Computed values

Calculations on the reaction Hf* + 4 F* + 4 HI(g) → HfI4(g) + 4 HF(g) at the added Hf atom (originally bonded to 6 F) on HfF₄(100) plus one HfF₄ unit (A = 1.52 nm² per surface cell) with ωB97M-V//r²SCAN+rVV10 (remark: r2SCAN+rVV10 missed its lab check on which materials etch) yield an overall reaction energy, normalized per atom removed of 3.53 eV.